Calculated properties

- W diffusing along the (112̄3)[11̄00] STGB of hcp Ru: RPBE (remark: the same calculation in r2SCAN missed its lab check) E_seg relative to the most stable bulk Ru site (negative = bound) -0.27 eV